Computed values

Crystal & Symmetry & Functional & Result \\
\hline
CeHICl & P-3m1 & r2SCAN+rVV10 & magnitude of the I quadrupole coupling constant 108 MHz; frequency of the uppermost I NQR line 32.3 MHz; V$_{zz}$(Cl) -0.27 ×10²¹ V/m²; asymmetry parameter of the electric field gradient at Cl 0.00; magnitude of the Cl quadrupole coupling constant 0.534 MHz; frequency of the uppermost Cl NQR line 0.267 MHz \\
NaCrVF6 & P-31c & r2SCAN+U & magnitude of the Cr quadrupole coupling constant 3.60 MHz; frequency of the uppermost Cr NQR line 1.80 MHz; V$_{zz}$(V) 1.22 ×10²¹ V/m²; asymmetry parameter of the electric field gradient at V 0.00; magnitude of the V quadrupole coupling constant 1.54 MHz; frequency of the uppermost V NQR line 0.330 MHz \\